Relaxed structures from a DFT study of interstitial F at the 1/2⟨111⟩ edge dislocation in Ta (Im-3m)

They can include metastable forms and reference structures, such as a clean host or a free molecule. Learned potentials proposed many of the starting structures, and made any amorphous part.

The defect in the dipole's cell (FTa414), relaxed in PBEsol with the first 233 atoms held:
415
Lattice="32.7401 0 0 0.522 27.8847 -2.6796 0 0 8.0389" pbc="T T T"
Ta 17.391 17.65 -1.373
Ta 11.855 17.828 -1.352
Ta 14.636 17.769 -1.359
Ta 14.77 22.425 -1.352
Ta 9.01 22.459 -1.354
Ta 11.891 22.471 -1.352
Ta 6.016 26.922 -1.368
Ta 8.977 27.024 -1.365
Ta 6.289 17.736 -1.341
Ta 9.064 17.816 -1.35
Ta 17.841 26.846 -1.341
Ta 11.919 27.045 -1.347
Ta 14.866 26.98 -1.337
Ta 6.184 5.792 -0.051
Ta 9.29 5.956 -0.074
Ta 5.526 10.532 -0.064
Ta 8.22 10.731 -0.057
Ta 18.372 1.148 -0.014
Ta 6.456 1.334 -0.024
Ta 15.372 1.312 -0.002
Ta 9.433 1.44 -0.022
Ta 12.394 1.43 0
Ta 24.4 5.441 -0.013
Ta 30.16 5.448 -0.01
Ta 0.31 5.53 -0.017
Ta 21.514 5.519 -0.007
Ta 3.221 5.647 -0.031
Ta 18.609 5.633 0.006
Ta 15.654 5.775 0.022
Ta 24.496 10.09 -0.008
Ta 27.282 10.057 -0.012
Ta 30.071 10.093 -0.016
Ta 21.73 10.191 0.004
Ta 32.836 10.195 -0.029
Ta 2.827 10.346 -0.049
Ta 18.999 10.337 0.022
Ta 16.301 10.52 0.037
Ta 13.612 10.721 0.035
Ta 10.917 10.816 -0.008
Ta 19.126 15.146 -0.025
Ta 5.425 15.317 -0.012
Ta 16.416 15.313 -0.011
Ta 8.166 15.443 -0.017
Ta 13.68 15.44 -0.005
Ta 10.923 15.487 -0.01
Ta 8.097 20.133 -0.005
Ta 13.757 20.134 -0.019
Ta 16.574 20.053 -0.031
Ta 10.927 20.164 -0.012
Ta 16.786 24.638 0.001
Ta 8.014 24.724 -0.022
Ta 13.852 24.733 -0.004
Ta 10.933 24.766 -0.014
Ta 12.561 5.95 0.053
Ta 7.46 8.271 1.176
Ta 10.058 8.4 1.231
Ta 20.44 3.291 1.316
Ta 2.375 3.358 1.334
Ta 17.459 3.445 1.331
Ta 5.379 3.523 1.317
Ta 14.437 3.62 1.349
Ta 8.407 3.675 1.308
Ta 11.422 3.705 1.332
Ta 26.337 7.727 1.329
Ta 29.168 7.74 1.324
Ta 23.509 7.775 1.338
Ta 31.992 7.807 1.313
Ta 2.052 7.918 1.29
Ta 4.8 8.064 1.252
Ta 20.884 12.626 1.33
Ta 1.853 12.686 1.319
Ta 18.179 12.797 1.345
Ta 4.556 12.866 1.307
Ta 7.261 13.045 1.297
Ta 10 13.134 1.318
Ta 15.557 17.735 1.316
Ta 7.211 17.77 1.335
Ta 9.994 17.827 1.328
Ta 12.784 17.816 1.326
Ta 7.087 22.419 1.327
Ta 15.732 22.398 1.326
Ta 9.971 22.469 1.326
Ta 12.85 22.462 1.329
Ta 15.854 26.941 1.343
Ta 7.006 26.964 1.311
Ta 9.959 27.041 1.319
Ta 12.899 27.032 1.338
Ta 20.7 7.869 1.353
Ta 17.931 8 1.388
Ta 15.235 8.176 1.435
Ta 15.479 12.982 1.357
Ta 12.756 13.113 1.352
Ta 12.629 8.385 1.503
Ta 4.202 5.692 2.644
Ta 7.202 5.856 2.614
Ta 10.363 5.958 2.646
Ta 1.011 10.242 2.645
Ta 3.728 10.404 2.624
Ta 6.424 10.602 2.617
Ta 9.121 10.777 2.63
Ta 4.454 1.229 2.664
Ta 16.371 1.258 2.674
Ta 7.45 1.376 2.654
Ta 13.385 1.398 2.68
Ta 10.42 1.453 2.664
Ta 25.359 5.426 2.667
Ta 22.477 5.488 2.669
Ta 31.122 5.47 2.668
Ta 1.277 5.566 2.659
Ta 19.581 5.592 2.681
Ta 16.645 5.724 2.694
Ta 13.601 5.907 2.734
Ta 25.423 10.071 2.669
Ta 28.213 10.061 2.667
Ta 30.996 10.12 2.661
Ta 22.649 10.151 2.679
Ta 19.905 10.285 2.695
Ta 17.199 10.456 2.713
Ta 14.51 10.66 2.716
Ta 11.815 10.803 2.696
Ta 17.322 15.259 2.665
Ta 6.336 15.366 2.664
Ta 14.595 15.405 2.675
Ta 9.084 15.467 2.664
Ta 11.843 15.481 2.672
Ta 9.04 20.15 2.671
Ta 14.699 20.112 2.657
Ta 11.871 20.161 2.666
Ta 8.988 24.746 2.66
Ta 14.828 24.707 2.678
Ta 11.906 24.763 2.67
Ta 8.321 8.349 3.827
Ta 5.696 8.124 3.917
Ta 3.371 3.411 4.008
Ta 18.457 3.39 4.005
Ta 6.389 3.582 3.99
Ta 15.448 3.561 4.022
Ta 9.412 3.696 3.997
Ta 12.428 3.689 4.02
Ta 27.281 7.724 4.008
Ta 0.189 7.84 3.988
Ta 21.633 7.833 4.026
Ta 24.45 7.754 4.015
Ta 30.111 7.757 4.001
Ta 2.975 7.963 3.957
Ta 10.906 8.393 4.021
Ta 21.789 12.573 4.006
Ta 2.755 12.745 3.994
Ta 19.079 12.739 4.021
Ta 5.456 12.93 3.983
Ta 16.379 12.921 4.033
Ta 8.17 13.087 3.979
Ta 10.92 13.139 4.009
Ta 13.668 13.081 4.038
Ta 16.476 17.695 3.991
Ta 8.136 17.797 4.011
Ta 10.925 17.831 4.008
Ta 13.711 17.797 4.004
Ta 8.049 22.442 4.005
Ta 13.809 22.446 4.009
Ta 16.695 22.367 4.003
Ta 10.931 22.473 4.006
Ta 16.845 26.896 4.022
Ta 7.993 26.998 3.992
Ta 10.939 27.048 4.005
Ta 13.882 27.01 4.021
Ta 18.849 7.953 4.055
Ta 16.126 8.109 4.093
Ta 13.497 8.335 4.184
Ta 17.372 1.202 5.349
Ta 5.456 1.284 5.339
Ta 8.444 1.413 5.335
Ta 23.439 5.462 5.347
Ta 32.085 5.498 5.346
Ta 2.246 5.605 5.333
Ta 5.189 5.74 5.317
Ta 8.249 5.922 5.276
Ta 26.352 10.06 5.348
Ta 29.143 10.073 5.346
Ta 31.918 10.155 5.336
Ta 1.921 10.292 5.318
Ta 4.627 10.466 5.299
Ta 7.32 10.672 5.3
Ta 10.018 10.806 5.327
Ta 18.225 15.203 5.339
Ta 7.25 15.409 5.342
Ta 10.004 15.482 5.346
Ta 12.814 20.15 5.343
Ta 15.638 20.085 5.333
Ta 9.983 20.16 5.349
Ta 7.038 24.697 5.336
Ta 9.961 24.76 5.342
Ta 11.407 1.449 5.353
Ta 14.378 1.357 5.36
Ta 20.549 5.554 5.356
Ta 17.63 5.677 5.368
Ta 14.644 5.837 5.394
Ta 11.507 5.959 5.377
Ta 23.571 10.117 5.355
Ta 20.815 10.236 5.369
Ta 18.097 10.394 5.388
Ta 15.404 10.589 5.397
Ta 12.712 10.77 5.39
Ta 15.508 15.362 5.352
Ta 12.762 15.465 5.354
Ta 7.156 20.11 5.358
Ta 15.805 24.675 5.359
Ta 12.879 24.753 5.352
Ta 9.189 8.391 6.52
Ta 3.892 8.011 6.624
Ta 6.586 8.191 6.572
Ta 19.451 3.338 6.679
Ta 4.373 3.466 6.682
Ta 16.456 3.501 6.696
Ta 7.401 3.637 6.664
Ta 10.419 3.708 6.684
Ta 13.432 3.663 6.708
Ta 25.393 7.737 6.691
Ta 28.225 7.728 6.686
Ta 22.569 7.802 6.701
Ta 31.052 7.78 6.677
Ta 1.123 7.877 6.66
Ta 19.771 7.909 6.722
Ta 19.98 12.682 6.695
Ta 3.656 12.804 6.67
Ta 17.279 12.858 6.708
Ta 6.357 12.991 6.659
Ta 14.575 13.037 6.719
Ta 9.083 13.117 6.666
Ta 11.839 13.132 6.7
Ta 17.023 8.051 6.76
Ta 14.357 8.252 6.83
Ta 11.758 8.401 6.805
Ta 25.486 17.096 -1.377
Ta 22.79 17.288 -1.388
Ta 20.104 17.486 -1.385
Ta 23.425 22.053 -1.359
Ta 20.541 22.216 -1.359
Ta 17.651 22.332 -1.359
Ta 6.131 22.389 -1.351
Ta 26.807 26.433 -1.352
Ta 23.837 26.523 -1.351
Ta 32.772 26.627 -1.351
Ta 3.038 26.783 -1.363
Ta 28.186 17.06 -1.34
Ta 30.883 17.233 -1.328
Ta 0.837 17.427 -1.316
Ta 3.543 17.596 -1.332
Ta 26.269 21.866 -1.253
Ta 30.206 22.014 -1.294
Ta 33.096 22.161 -1.336
Ta 3.247 22.285 -1.346
Ta 29.763 26.474 -1.349
Ta 20.833 26.693 -1.344
Ta 24.668 19.523 -0.144
Ta 22.051 19.767 -0.06
Ta 27.269 0.842 -0.005
Ta 24.332 0.868 -0.021
Ta 30.215 0.895 0.006
Ta 0.455 1.024 -0.003
Ta 21.37 0.99 -0.022
Ta 3.458 1.182 -0.013
Ta 27.277 5.413 -0.011
Ta 27.289 14.736 -0.012
Ta 24.538 14.794 -0.035
Ta 30.036 14.804 0.009
Ta 21.825 14.96 -0.029
Ta 32.745 14.968 0.001
Ta 2.709 15.146 -0.004
Ta 27.263 19.471 -0.006
Ta 32.502 19.78 0.03
Ta 2.495 19.92 0.02
Ta 19.345 19.926 -0.05
Ta 5.284 20.045 0.002
Ta 25.773 24.196 0.02
Ta 28.83 24.223 0.023
Ta 22.723 24.347 0.006
Ta 31.874 24.327 -0.021
Ta 2.135 24.497 -0.02
Ta 19.737 24.509 0
Ta 5.091 24.627 -0.026
Ta 29.857 19.579 0.109
Ta 26.302 3.123 1.329
Ta 29.216 3.143 1.337
Ta 23.384 3.178 1.321
Ta 32.148 3.229 1.338
Ta 26.365 12.4 1.325
Ta 29.126 12.419 1.329
Ta 23.61 12.478 1.323
Ta 31.872 12.527 1.327
Ta 26.389 17.065 1.31
Ta 29.081 17.121 1.349
Ta 23.688 17.214 1.302
Ta 20.999 17.423 1.295
Ta 4.454 17.645 1.343
Ta 18.297 17.597 1.306
Ta 27.885 21.929 1.308
Ta 24.548 21.965 1.291
Ta 1.321 22.203 1.338
Ta 21.52 22.167 1.321
Ta 4.211 22.32 1.331
Ta 18.612 22.295 1.32
Ta 27.791 26.426 1.342
Ta 24.824 26.484 1.334
Ta 30.776 26.528 1.331
Ta 21.835 26.634 1.336
Ta 1.041 26.679 1.322
Ta 4.035 26.831 1.315
Ta 18.836 26.797 1.34
Ta 31.776 17.299 1.354
Ta 1.733 17.487 1.358
Ta 31.093 22.056 1.355
Ta 25.565 19.467 2.521
Ta 25.451 14.762 2.649
Ta 22.728 14.9 2.647
Ta 22.962 19.707 2.605
Ta 20.265 19.879 2.623
Ta 17.5 20.014 2.646
Ta 25.313 0.844 2.66
Ta 28.252 0.842 2.677
Ta 22.362 0.942 2.656
Ta 31.206 0.938 2.681
Ta 1.455 1.077 2.673
Ta 19.372 1.099 2.663
Ta 28.237 5.42 2.67
Ta 28.205 14.743 2.672
Ta 30.943 14.849 2.687
Ta 0.908 15.026 2.677
Ta 20.024 15.083 2.654
Ta 3.613 15.202 2.672
Ta 30.756 19.609 2.744
Ta 0.676 19.827 2.708
Ta 3.424 19.962 2.693
Ta 6.221 20.078 2.68
Ta 26.808 24.141 2.692
Ta 29.856 24.246 2.659
Ta 23.754 24.262 2.673
Ta 32.89 24.397 2.654
Ta 3.126 24.545 2.656
Ta 20.729 24.452 2.677
Ta 17.759 24.6 2.681
Ta 6.068 24.666 2.655
Ta 28.142 19.488 2.775
Ta 29.203 21.907 3.819
Ta 25.491 21.897 3.932
Ta 24.36 3.15 4.002
Ta 27.273 3.12 4.009
Ta 21.426 3.248 3.995
Ta 30.191 3.166 4.016
Ta 0.393 3.27 4.018
Ta 24.526 12.442 4.002
Ta 27.285 12.393 4.006
Ta 30.044 12.443 4.008
Ta 32.782 12.574 4.003
Ta 27.287 17.047 4.006
Ta 24.581 17.153 3.981
Ta 29.986 17.153 4.031
Ta 21.898 17.36 3.97
Ta 32.68 17.36 4.039
Ta 2.639 17.54 4.032
Ta 19.205 17.545 3.98
Ta 5.37 17.692 4.02
Ta 22.5 22.116 3.98
Ta 32.126 22.11 4.008
Ta 2.287 22.247 4.01
Ta 19.581 22.254 3.994
Ta 5.172 22.357 4.009
Ta 25.841 26.432 4.014
Ta 28.783 26.461 4.021
Ta 22.851 26.572 4.009
Ta 31.775 26.576 4.008
Ta 2.042 26.734 3.997
Ta 19.838 26.743 4.016
Ta 5.031 26.881 3.993
Ta 26.419 19.408 5.248
Ta 26.29 0.83 5.348
Ta 23.35 0.904 5.34
Ta 20.372 1.044 5.341
Ta 2.457 1.132 5.35
Ta 26.317 5.416 5.347
Ta 26.366 14.737 5.337
Ta 23.629 14.839 5.323
Ta 20.927 15.025 5.332
Ta 4.516 15.261 5.349
Ta 23.846 19.648 5.254
Ta 21.177 19.832 5.296
Ta 18.43 19.974 5.315
Ta 24.78 24.196 5.344
Ta 27.8 24.195 5.339
Ta 30.887 24.292 5.336
Ta 1.144 24.451 5.339
Ta 4.107 24.589 5.334
Ta 29.233 0.866 5.362
Ta 32.198 0.979 5.357
Ta 29.197 5.431 5.35
Ta 29.125 14.759 5.36
Ta 31.848 14.901 5.364
Ta 1.807 15.087 5.356
Ta 31.611 19.72 5.402
Ta 1.576 19.876 5.387
Ta 4.35 20.006 5.366
Ta 21.737 24.402 5.354
Ta 18.748 24.554 5.358
Ta 29.022 19.411 5.484
F 28.228 22.02 5.716
Ta 25.333 3.131 6.685
Ta 28.246 3.128 6.692
Ta 22.409 3.208 6.677
Ta 31.169 3.196 6.697
Ta 1.382 3.315 6.696
Ta 25.444 12.414 6.683
Ta 28.206 12.398 6.687
Ta 22.697 12.521 6.684
Ta 30.959 12.482 6.689
Ta 0.948 12.631 6.681

The defect in the dipole's cell (FTa414), relaxed in PBEsol with the first 231 atoms held:
415
Lattice="32.7401 0 0 0.522 27.8847 -2.6796 0 0 8.0389" pbc="T T T"
Ta 17.391 17.65 -1.373
Ta 11.855 17.828 -1.352
Ta 14.636 17.769 -1.359
Ta 14.77 22.425 -1.352
Ta 9.01 22.459 -1.354
Ta 11.891 22.471 -1.352
Ta 6.016 26.922 -1.368
Ta 8.977 27.024 -1.365
Ta 6.289 17.736 -1.341
Ta 9.064 17.816 -1.35
Ta 11.919 27.045 -1.347
Ta 14.866 26.98 -1.337
Ta 6.184 5.792 -0.051
Ta 9.29 5.956 -0.074
Ta 5.526 10.532 -0.064
Ta 8.22 10.731 -0.057
Ta 18.372 1.148 -0.014
Ta 6.456 1.334 -0.024
Ta 15.372 1.312 -0.002
Ta 9.433 1.44 -0.022
Ta 12.394 1.43 0
Ta 24.4 5.441 -0.013
Ta 0.31 5.53 -0.017
Ta 21.514 5.519 -0.007
Ta 3.221 5.647 -0.031
Ta 18.609 5.633 0.006
Ta 15.654 5.775 0.022
Ta 24.496 10.09 -0.008
Ta 27.282 10.057 -0.012
Ta 30.071 10.093 -0.016
Ta 21.73 10.191 0.004
Ta 32.836 10.195 -0.029
Ta 2.827 10.346 -0.049
Ta 18.999 10.337 0.022
Ta 16.301 10.52 0.037
Ta 13.612 10.721 0.035
Ta 10.917 10.816 -0.008
Ta 19.126 15.146 -0.025
Ta 5.425 15.317 -0.012
Ta 16.416 15.313 -0.011
Ta 8.166 15.443 -0.017
Ta 13.68 15.44 -0.005
Ta 10.923 15.487 -0.01
Ta 8.097 20.133 -0.005
Ta 13.757 20.134 -0.019
Ta 16.574 20.053 -0.031
Ta 10.927 20.164 -0.012
Ta 16.786 24.638 0.001
Ta 8.014 24.724 -0.022
Ta 13.852 24.733 -0.004
Ta 10.933 24.766 -0.014
Ta 12.561 5.95 0.053
Ta 7.46 8.271 1.176
Ta 10.058 8.4 1.231
Ta 20.44 3.291 1.316
Ta 2.375 3.358 1.334
Ta 17.459 3.445 1.331
Ta 5.379 3.523 1.317
Ta 14.437 3.62 1.349
Ta 8.407 3.675 1.308
Ta 11.422 3.705 1.332
Ta 26.337 7.727 1.329
Ta 29.168 7.74 1.324
Ta 23.509 7.775 1.338
Ta 31.992 7.807 1.313
Ta 2.052 7.918 1.29
Ta 4.8 8.064 1.252
Ta 20.884 12.626 1.33
Ta 1.853 12.686 1.319
Ta 18.179 12.797 1.345
Ta 4.556 12.866 1.307
Ta 7.261 13.045 1.297
Ta 10 13.134 1.318
Ta 15.557 17.735 1.316
Ta 7.211 17.77 1.335
Ta 9.994 17.827 1.328
Ta 12.784 17.816 1.326
Ta 7.087 22.419 1.327
Ta 15.732 22.398 1.326
Ta 9.971 22.469 1.326
Ta 12.85 22.462 1.329
Ta 15.854 26.941 1.343
Ta 7.006 26.964 1.311
Ta 9.959 27.041 1.319
Ta 12.899 27.032 1.338
Ta 20.7 7.869 1.353
Ta 17.931 8 1.388
Ta 15.235 8.176 1.435
Ta 15.479 12.982 1.357
Ta 12.756 13.113 1.352
Ta 12.629 8.385 1.503
Ta 4.202 5.692 2.644
Ta 7.202 5.856 2.614
Ta 10.363 5.958 2.646
Ta 1.011 10.242 2.645
Ta 3.728 10.404 2.624
Ta 6.424 10.602 2.617
Ta 9.121 10.777 2.63
Ta 4.454 1.229 2.664
Ta 16.371 1.258 2.674
Ta 7.45 1.376 2.654
Ta 13.385 1.398 2.68
Ta 10.42 1.453 2.664
Ta 22.477 5.488 2.669
Ta 31.122 5.47 2.668
Ta 1.277 5.566 2.659
Ta 19.581 5.592 2.681
Ta 16.645 5.724 2.694
Ta 13.601 5.907 2.734
Ta 25.423 10.071 2.669
Ta 28.213 10.061 2.667
Ta 30.996 10.12 2.661
Ta 22.649 10.151 2.679
Ta 19.905 10.285 2.695
Ta 17.199 10.456 2.713
Ta 14.51 10.66 2.716
Ta 11.815 10.803 2.696
Ta 17.322 15.259 2.665
Ta 6.336 15.366 2.664
Ta 14.595 15.405 2.675
Ta 9.084 15.467 2.664
Ta 11.843 15.481 2.672
Ta 9.04 20.15 2.671
Ta 14.699 20.112 2.657
Ta 11.871 20.161 2.666
Ta 8.988 24.746 2.66
Ta 14.828 24.707 2.678
Ta 11.906 24.763 2.67
Ta 8.321 8.349 3.827
Ta 5.696 8.124 3.917
Ta 3.371 3.411 4.008
Ta 18.457 3.39 4.005
Ta 6.389 3.582 3.99
Ta 15.448 3.561 4.022
Ta 9.412 3.696 3.997
Ta 12.428 3.689 4.02
Ta 27.281 7.724 4.008
Ta 0.189 7.84 3.988
Ta 21.633 7.833 4.026
Ta 24.45 7.754 4.015
Ta 30.111 7.757 4.001
Ta 2.975 7.963 3.957
Ta 10.906 8.393 4.021
Ta 21.789 12.573 4.006
Ta 2.755 12.745 3.994
Ta 19.079 12.739 4.021
Ta 5.456 12.93 3.983
Ta 16.379 12.921 4.033
Ta 8.17 13.087 3.979
Ta 10.92 13.139 4.009
Ta 13.668 13.081 4.038
Ta 16.476 17.695 3.991
Ta 8.136 17.797 4.011
Ta 10.925 17.831 4.008
Ta 13.711 17.797 4.004
Ta 8.049 22.442 4.005
Ta 13.809 22.446 4.009
Ta 16.695 22.367 4.003
Ta 10.931 22.473 4.006
Ta 16.845 26.896 4.022
Ta 7.993 26.998 3.992
Ta 10.939 27.048 4.005
Ta 13.882 27.01 4.021
Ta 18.849 7.953 4.055
Ta 16.126 8.109 4.093
Ta 13.497 8.335 4.184
Ta 17.372 1.202 5.349
Ta 5.456 1.284 5.339
Ta 8.444 1.413 5.335
Ta 23.439 5.462 5.347
Ta 32.085 5.498 5.346
Ta 2.246 5.605 5.333
Ta 5.189 5.74 5.317
Ta 8.249 5.922 5.276
Ta 26.352 10.06 5.348
Ta 29.143 10.073 5.346
Ta 31.918 10.155 5.336
Ta 1.921 10.292 5.318
Ta 4.627 10.466 5.299
Ta 7.32 10.672 5.3
Ta 10.018 10.806 5.327
Ta 18.225 15.203 5.339
Ta 7.25 15.409 5.342
Ta 10.004 15.482 5.346
Ta 12.814 20.15 5.343
Ta 15.638 20.085 5.333
Ta 9.983 20.16 5.349
Ta 7.038 24.697 5.336
Ta 9.961 24.76 5.342
Ta 11.407 1.449 5.353
Ta 14.378 1.357 5.36
Ta 20.549 5.554 5.356
Ta 17.63 5.677 5.368
Ta 14.644 5.837 5.394
Ta 11.507 5.959 5.377
Ta 23.571 10.117 5.355
Ta 20.815 10.236 5.369
Ta 18.097 10.394 5.388
Ta 15.404 10.589 5.397
Ta 12.712 10.77 5.39
Ta 4.518 15.263 5.351
Ta 15.508 15.362 5.352
Ta 12.762 15.465 5.354
Ta 7.156 20.11 5.358
Ta 15.805 24.675 5.359
Ta 12.879 24.753 5.352
Ta 9.189 8.391 6.52
Ta 3.892 8.011 6.624
Ta 6.586 8.191 6.572
Ta 19.451 3.338 6.679
Ta 4.373 3.466 6.682
Ta 16.456 3.501 6.696
Ta 7.401 3.637 6.664
Ta 10.419 3.708 6.684
Ta 13.432 3.663 6.708
Ta 25.393 7.737 6.691
Ta 28.225 7.728 6.686
Ta 22.569 7.802 6.701
Ta 31.052 7.78 6.677
Ta 1.123 7.877 6.66
Ta 19.771 7.909 6.722
Ta 19.98 12.682 6.695
Ta 3.656 12.804 6.67
Ta 17.279 12.858 6.708
Ta 6.357 12.991 6.659
Ta 14.575 13.037 6.719
Ta 9.083 13.117 6.666
Ta 11.839 13.132 6.7
Ta 17.023 8.051 6.76
Ta 14.357 8.252 6.83
Ta 11.758 8.401 6.805
Ta 25.503 17.138 -1.364
Ta 22.812 17.315 -1.385
Ta 20.119 17.492 -1.381
Ta 26.407 21.941 -1.398
Ta 30.262 21.933 -1.444
Ta 23.463 22.082 -1.377
Ta 33.105 22.141 -1.357
Ta 20.542 22.208 -1.363
Ta 3.241 22.294 -1.353
Ta 17.65 22.326 -1.358
Ta 6.128 22.395 -1.352
Ta 26.805 26.438 -1.354
Ta 29.756 26.476 -1.353
Ta 23.811 26.553 -1.36
Ta 32.741 26.595 -1.357
Ta 3.019 26.775 -1.367
Ta 28.208 17.04 -1.341
Ta 30.911 17.183 -1.324
Ta 0.86 17.403 -1.317
Ta 3.558 17.594 -1.329
Ta 20.813 26.7 -1.347
Ta 17.829 26.851 -1.34
F 28.389 22.052 -0.283
Ta 27.346 19.359 -0.064
Ta 24.773 19.612 -0.102
Ta 22.108 19.783 -0.063
Ta 27.266 0.837 -0.016
Ta 24.323 0.89 -0.023
Ta 30.214 0.881 -0.002
Ta 0.443 1.01 -0.004
Ta 21.358 1.003 -0.021
Ta 3.45 1.177 -0.013
Ta 27.28 5.416 -0.013
Ta 30.16 5.446 -0.011
Ta 27.281 14.731 -0.011
Ta 24.539 14.811 -0.03
Ta 30.039 14.774 0.008
Ta 32.757 14.942 0.007
Ta 21.832 14.975 -0.027
Ta 2.715 15.141 -0.005
Ta 32.548 19.752 0.039
Ta 2.513 19.924 0.024
Ta 19.364 19.925 -0.046
Ta 5.288 20.052 0.005
Ta 25.684 24.23 -0.006
Ta 28.763 24.219 -0.008
Ta 31.792 24.275 -0.018
Ta 22.694 24.365 -0.009
Ta 2.098 24.491 -0.028
Ta 19.722 24.507 -0.003
Ta 5.078 24.631 -0.029
Ta 29.952 19.457 0.141
Ta 26.308 3.128 1.324
Ta 29.224 3.14 1.331
Ta 23.386 3.184 1.319
Ta 32.152 3.224 1.337
Ta 26.358 12.402 1.327
Ta 29.12 12.408 1.33
Ta 23.608 12.485 1.326
Ta 31.87 12.516 1.329
Ta 26.406 17.075 1.318
Ta 29.106 17.071 1.35
Ta 23.707 17.251 1.301
Ta 21.018 17.432 1.295
Ta 4.463 17.647 1.345
Ta 18.306 17.598 1.305
Ta 24.431 22.028 1.317
Ta 1.3 22.197 1.341
Ta 21.507 22.169 1.321
Ta 4.202 22.33 1.331
Ta 18.61 22.287 1.321
Ta 24.798 26.517 1.325
Ta 27.775 26.454 1.321
Ta 30.726 26.488 1.318
Ta 0.998 26.655 1.32
Ta 21.806 26.654 1.333
Ta 4.018 26.827 1.311
Ta 18.822 26.801 1.337
Ta 31.803 17.258 1.36
Ta 1.754 17.473 1.361
Ta 31.109 21.997 1.393
Ta 27.374 21.868 1.572
Ta 25.596 19.5 2.557
Ta 22.983 19.726 2.618
Ta 20.277 19.875 2.627
Ta 17.505 20.01 2.647
Ta 29.771 24.186 2.645
Ta 32.832 24.358 2.646
Ta 3.103 24.541 2.649
Ta 25.309 0.862 2.652
Ta 28.249 0.853 2.666
Ta 31.198 0.916 2.677
Ta 22.35 0.959 2.656
Ta 1.443 1.063 2.672
Ta 19.363 1.103 2.663
Ta 25.36 5.429 2.666
Ta 28.24 5.418 2.669
Ta 28.201 14.736 2.677
Ta 25.449 14.777 2.652
Ta 30.946 14.829 2.692
Ta 22.733 14.916 2.652
Ta 0.915 15.013 2.681
Ta 20.03 15.086 2.654
Ta 3.619 15.2 2.672
Ta 28.191 19.473 2.712
Ta 0.699 19.812 2.708
Ta 3.434 19.968 2.696
Ta 6.225 20.084 2.68
Ta 26.715 24.214 2.677
Ta 23.687 24.312 2.677
Ta 20.706 24.461 2.675
Ta 17.756 24.599 2.68
Ta 6.064 24.668 2.652
Ta 30.792 19.577 2.795
Ta 27.278 3.124 4.007
Ta 24.36 3.161 4
Ta 30.194 3.16 4.014
Ta 0.392 3.262 4.018
Ta 21.425 3.255 3.995
Ta 27.278 12.395 4.007
Ta 30.039 12.438 4.009
Ta 24.522 12.451 4.005
Ta 32.781 12.567 4.005
Ta 27.3 17.066 4.01
Ta 29.996 17.133 4.037
Ta 24.605 17.189 3.994
Ta 32.697 17.336 4.04
Ta 21.916 17.375 3.975
Ta 2.655 17.537 4.033
Ta 19.213 17.545 3.983
Ta 5.377 17.694 4.02
Ta 28.913 21.929 4.034
Ta 25.512 21.955 3.966
Ta 22.478 22.123 3.992
Ta 32.056 22.081 4.013
Ta 2.274 22.249 4.005
Ta 19.573 22.247 3.999
Ta 5.168 22.365 4.008
Ta 28.764 26.435 4.003
Ta 25.792 26.479 4.007
Ta 22.805 26.601 4.009
Ta 31.749 26.551 4
Ta 2.016 26.719 3.994
Ta 19.818 26.748 4.016
Ta 5.02 26.879 3.99
Ta 26.503 19.494 5.247
Ta 26.289 0.846 5.338
Ta 23.339 0.921 5.337
Ta 2.447 1.123 5.348
Ta 20.36 1.054 5.34
Ta 26.32 5.418 5.346
Ta 29.2 5.429 5.349
Ta 26.361 14.752 5.337
Ta 23.637 14.866 5.331
Ta 20.93 15.031 5.331
Ta 23.893 19.671 5.286
Ta 21.198 19.83 5.302
Ta 18.436 19.968 5.323
Ta 24.716 24.245 5.344
Ta 27.757 24.194 5.315
Ta 30.802 24.256 5.315
Ta 1.111 24.437 5.321
Ta 21.7 24.408 5.349
Ta 4.092 24.591 5.33
Ta 29.231 0.853 5.352
Ta 32.187 0.963 5.353
Ta 29.12 14.753 5.359
Ta 31.854 14.88 5.368
Ta 1.816 15.077 5.355
Ta 31.682 19.657 5.423
Ta 1.612 19.869 5.382
Ta 4.361 20.012 5.368
Ta 18.733 24.552 5.359
Ta 29.079 19.47 5.478
Ta 25.334 3.138 6.681
Ta 28.25 3.127 6.689
Ta 22.405 3.218 6.675
Ta 31.17 3.187 6.695
Ta 1.38 3.308 6.697
Ta 25.439 12.422 6.684
Ta 28.199 12.396 6.687
Ta 22.697 12.53 6.685
Ta 30.958 12.47 6.688
Ta 0.951 12.621 6.681
